Simulation summary

CoCp2 adsorbed on a free monolayer of h-BN (undissociated, 0.74 molecules/nm²) was studied in r2SCAN+rVV10, where its shortest nonbonded C···B distance between adsorbate C and surface B equals 3.20 Å, its largest change in cobalt-carbon bond length on adsorption equals 0.063 Å and its largest change in carbon-carbon bond length on adsorption equals -0.032 Å.